Simulation summary

According to GGA-PBEsol, randomly placed As atoms on Mo sites in Mo (space group Im-3m) (3.0 per 100 lattice sites) has a typical distance from As to the nearest As of 5.27 Å, a typical distance from As to the nearest Mo of 2.70 Å and a typical distance from Mo to the nearest Mo of 2.69 Å.